When Hf4CN (Cmmm) is calculated with DFT (PBEsol), the formation energy is -1.0 eV atom⁻¹. We ran MN15 on Ga3 In1 S1 Te3 (P3m1, #156) and found that its calculated minimum direct band gap is 2.422 eV. We ran HSE06 hybrid DFT on Co3 Ni1 Si8 (Pm-3m, #221) ((110)-plane biaxial strain: +4.5%, cell clamped out of plane) and found that its electronic DOS in a window of about ±0.4 eV centered on the Fermi energy is 0.265 states/eV per atom, its E_strained − E_unstrained is 60.19 meV atom⁻¹ and its mean in-plane stress σ∥ (positive = tensile) is 15.56 GPa. We ran r2SCAN meta-GGA on Al2 N1 P1 (P3m1, #156) (pressure: 4.5 GPa) and found that its calculated electronic band gap is 0.0 eV. We ran DFT (PBEsol) on As1 P2 Se1 Y4 (P2/m, #10) (biaxial ε∥ = +0.75%, (001) plane) and found that its electronic DOS in a window of about ±0.2 eV centered on the Fermi energy is 0.211 states/eV per atom, its E_strained − E_unstrained is 1.246 meV atom⁻¹ and its mean in-plane stress σ∥ (positive = tensile) is 1.169 GPa. When Hf1 N4 Nb1 Ti2 (Cmmm, #65) is calculated with PET-OMAD-S (machine-learned potential), the incompressibility is 275 GPa. We ran DFT (PBEsol) on Ag1 Al2 Sr1 Zn1 (Imm2, #44) and found that its lowest ω_opt(Γ) (< 0 if imaginary) is 72.24 cm⁻¹, its electron-phonon interaction constant lambda is 0.499 and its electronic MFP λe (T = 300 K) is 6.602 nm. When Bi1 Cl6 Li1 Rb2 (Fm-3m, #225) is calculated with r2SCAN meta-GGA, the calculated minimum direct band gap is 4.467 eV. When Nb2Ru (I4/mmm) is calculated with PET-MAD-S 1.6 (machine-learned potential), the c44 is 80.57 GPa, the Poisson's ratio (Voigt–Reuss–Hill average) is 0.321, the polycrystalline longitudinal sound velocity is 5.363 km s⁻¹, the polycrystalline shear wave velocity is 2.753 km s⁻¹ and the Debye temperature ΘD from the average sound velocity is 359.6 K. When RbMg4Sb3 (P4/mmm) (at 8 GPa) is calculated with HSE06 hybrid DFT, the lattice constant a is 4.452 Å, the c is 10.28 Å, the density is 4.467 g/cm³, the mean nearest-neighbor separation is 2.853 Å, the d_min(Sb–first shell) is 2.726 Å and the longest Sb–X distance (X = first-shell neighbor) is 2.836 Å. When copper indium sulfide (C2/m, #12) is calculated with MACE-MPA-0+D3(BJ) (machine-learned potential), the highest Γ-point phonon frequency of the simulation cell is 440.0 cm⁻¹. When Ba1 Ca4 P4 Sr1 (C2/m, #12) is calculated with PET-OMat-S+D3(BJ) (machine-learned potential), the formation energy is -1.2 eV atom⁻¹. We ran HSE06 hybrid DFT on ScPt2Ga (P63/mmc) and found that its c33 is 229.5 GPa, its c44 is 42.10 GPa, its Poisson's ratio (Voigt–Reuss–Hill average) is 0.385, its polycrystalline longitudinal sound velocity is 4.196 km s⁻¹, its polycrystalline shear wave velocity is 1.814 km s⁻¹ and its Debye temperature ΘD from the average sound velocity is 236.8 K. We ran r2SCAN+rVV10 on Cu1 Rh1 Ta1 Zn1 (I-4m2, #119) and found that its electronic DOS in a window of about ±0.2 eV centered on the Fermi energy is 0.968 states/eV per atom and its average band velocity magnitude at EF is 1.741 10⁵ m/s. When B1 C1 Zr2 (P4mm, #99) is calculated with DFT (PBEsol), the lowest ω_opt(Γ) (< 0 if imaginary) is 84.25 cm⁻¹, the phonon-limited basal-plane resistivity at 300 K is 9.210 μΩ-cm, the phonon-limited resistivity along the c axis at 300 K is 22.54 μΩ-cm, the electron-phonon interaction constant lambda is 0.289 and the electronic MFP λe (T = 300 K) is 12.03 nm. We ran PBE0 on Cd1 Hg3 Te4 (Pmm2, #25) and found that its calculated minimum direct band gap is 0.823 eV.